First-principles data

TaF5 adsorbate on the clean (110) surface of tungsten, coverage 0.88 × 10¹⁴ cm⁻², molecular state | rev-vdW-DF2 (remark: at best metastable, as a reacted form is lower in r2SCAN+rVV10) | length of the shortest adsorbate-to-surface Ta-W bond 2.80 angstrom